First-principles data

1. aqueous [Mg(C3H2O4)(H2O)4], octahedral, singlet, ligand bound by 2 carboxyl O; ligand, in any protonation state: malonate: B3LYP-D4/C-PCM with no outer waters shortest bond length from Mg to the ligand's carboxyl O 2.018 Å, longest bond length from Mg to the ligand's carboxyl O 2.025 Å, shortest bond length from Mg to water 2.098 Å, longest bond length from Mg to water 2.121 Å